DFT results

Zn2Cd5Te7 [R3m]
functional: Stillinger-Weber (force field)
bulk modulus K: 46 GPa